Calculated properties

We ran r2SCAN meta-GGA on BiCa₂O₆Sc (space group P2₁/c, #14) and found that its mean electron effective mass is 0.78 electron masses.